{"formula": "the gas-phase reaction Si(NSi2H6)(OMe)3 → Si(OMe)3 + NSi2H6", "case": "NSi2H6: disilylamido", "xc": "ωB97M(2)//PBE0-D3(BJ)", "remark": "not checked against measurements", "enthalpy of bond dissociation at 298 K [kJ mol⁻¹]": 522.2}
{"formula": "the aqueous cleavage of the Ge-H bond of GeH(GeH3)2-H (a cluster model of germanium) by OH⁻", "case": "2 further explicit waters, etchant at 1 mol/L, associative path", "xc": "ωB97M-V/SMD//B3LYP-D4", "remark": "this method missed its lab check; no saddle was found, so a constrained structure stands in for it", "ΔE_elec of the Ge–H bond-breaking transition state TS2 vs. separated reactants [kJ mol⁻¹]": 69.9}
{"formula": "Mo(PF3)3 adspecies on the Si termination of tetragonal MoSi2(112)", "xc": "RPBE//rev-vdW-DF2", "remark": "the same calculation in rev-vdW-DF2 missed its lab check", "formation energy relative to Mo(s), HF(g), PH3(g) and H2(g) [eV]": -4.55}
{"formula": "β-Si3N4(0001) termination carrying 6.0 NH2 + 6.0 NH per nm²", "case": "F atom (in F5Mo; bonded to Mo; 2.1 Å above the adsorbate-free surface's top heavy atom; one of 4 alike) of reacted MoF6 (split into F5H2MoN (with NH2 from the slab, with no bond to the surface) and F (on Si)), surface coverage 0.67 nm⁻²", "xc": "r2SCAN ΔSCF on r2SCAN+rVV10 geometries", "remark": "not checked against measurements; other products may be lower; less sure, as electrons probably drifted into a level that the hole pulls down", "F 1s core-electron binding energy shift (ΔCEBE) relative to F bound to Mo in an isolated MoF6 molecule [eV]": -4.16, "F 1s core-level shift minus its initial-state part, relative to F bonded to Mo in gas-phase MoF6 [eV]": -1.35}